When the orthorhombic Nb₂SbO₆F (0 1 0) surface (space group Imma, no. 74) is calculated with r2SCAN (remark: perhaps lowered by a distortion), the E_surf is 0.2 J m⁻².
When the cubic Mn₁₇Fe₁₂ (1 0 0) surface (space group I4̄3m, no. 217) is calculated with r2SCAN, the E_surf is 2.0 J m⁻².
When the (1 0 0) surface of monoclinic ZnAs₂ (zinc diarsenide) (space group P2₁/c, no. 14) is calculated with r²SCAN+rVV10, the E_surf is 0.6 J m⁻².
When the hexagonal Zr₅Pt₃ (112̄2) surface (space group P6₃/mcm, no. 193) is calculated with r2SCAN, the E_surf is 1.7 J m⁻².
We ran r2SCAN on the (111) surface of BaSc2F8 (space group C2) and found that its E_surf is 0.6 J m⁻².
We ran r²SCAN+rVV10 on the tetragonal AgCuI₂ (1 1 1) surface (space group I4̄2d, no. 122) and found that its E_surf is 0.2 J m⁻².
We ran r²SCAN+rVV10 on the orthorhombic Bi₂InSe₄I (0 0 1) surface (space group Cmcm, no. 63) and found that its E_surf is 0.3 J m⁻².
When the cubic Ti₃Zn₃C (3 1 1) surface (space group Fd3̄m, no. 227) is calculated with r2SCAN, the E_surf is 2.2 J m⁻².
When the (112̄0) surface of rhombohedral MgSnO₃ (magnesium metastannate) (space group R3c, no. 161) is calculated with r2SCAN, the E_surf is 1.8 J m⁻².
When the rhombohedral SrTi(BO₃)₂ (101̄7) surface (space group R3̄, no. 148) is calculated with r2SCAN, the E_surf is 0.8 J m⁻².
We ran r2SCAN on the D022 titanium trialuminide (1 1 0) surface (space group I4/mmm, no. 139) and found that its E_surf is 1.9 J m⁻².
When the orthorhombic EuPdHg₂ (0 0 1) surface (space group Cmcm, no. 63) is calculated with r²SCAN+rVV10, the E_surf is 1.1 J m⁻².
When the tetragonal Cs₄SiS₄ (2 1 0) surface (space group P4₂/nmc, no. 137) is calculated with r2SCAN, the E_surf is 0.1 J m⁻².
When the monoclinic ZrCrMn (1 0 0) surface (space group Pm, no. 6) is calculated with r2SCAN, the E_surf is 1.9 J m⁻².
When the tetragonal MgPt₂Si₂ (1 0 1) surface (space group P4/nmm, no. 129) is calculated with r2SCAN, the E_surf is 1.0 J m⁻².
When the (10-12) surface of hexagonal Co2Ge (space group P63/mmc) is calculated with r2SCAN (remark: perhaps lowered by a distortion), the E_surf is 1.4 J m⁻².
We ran r2SCAN on the rhombohedral Sr₃Sc₄O₉ (022̄7) surface (space group R3, no. 146) and found that its E_surf is 1.2 J m⁻².
When the cubic Mg₆VO₈ (1 1 0) surface (space group Fm3̄m, no. 225) is calculated with r2SCAN, the E_surf is 2.3 J m⁻².
We ran r2SCAN on the (10-10) surface of Fe4CoAl (space group P3m1) and found that its E_surf is 2.6 J m⁻².
When the orthorhombic TiPt₂ (0 1 5) surface (space group Immm, no. 71) is calculated with r2SCAN, the E_surf is 2.1 J m⁻².
When the (112) surface of FeNi5P (space group P4/mmm) is calculated with r2SCAN, the E_surf is 2.0 J m⁻².
When the triclinic AgMnF₆ (1 1 1) surface (space group P1̄, no. 2) is calculated with r²SCAN+U, the E_surf is 0.3 J m⁻².
When the cubic Sc₄Os₇Ge₆ (1 1 0) surface (space group Im3̄m, no. 229) is calculated with r2SCAN, the E_surf is 1.9 J m⁻².
When the monoclinic Cu₂Ga₂Te₃S (3 0 1̄) surface (space group C2, no. 5) is calculated with r²SCAN+rVV10, the E_surf is 0.6 J m⁻².
We ran r2SCAN on the orthorhombic Cu₂HgSe₂S (3 1 0) surface (space group Cmc2₁, no. 36) and found that its E_surf is 0.3 J m⁻².
We ran r2SCAN on the orthorhombic Gd₂Ni₂Al (0 1 3) surface (space group Immm, no. 71) and found that its E_surf is 1.3 J m⁻².
We ran r²SCAN+rVV10 on the (0001) surface of InSbSe2 (space group R-3m) and found that its E_surf is 0.3 J m⁻².
We ran r2SCAN on the (100) surface of antiperovskite Sc3AlC (space group Pm-3m) and found that its E_surf is 1.6 J m⁻².
We ran r2SCAN on the orthorhombic Pt₂HfSi (1 1 0) surface (space group Pnma, no. 62) and found that its E_surf is 1.7 J m⁻².
When the (101) surface of LiHgAsO4 (space group I-4) is calculated with r2SCAN (remark: may be polar), the E_surf is 0.5 J m⁻².
When the NiAs-type titanium arsenide (202̄1) surface is calculated with r²SCAN+rVV10, the E_surf is 1.7 J m⁻².
When the (11-1) surface of Ni4Au2Si7 (space group C2/m) (no spin) is calculated with r2SCAN, the E_surf is 1.5 J m⁻².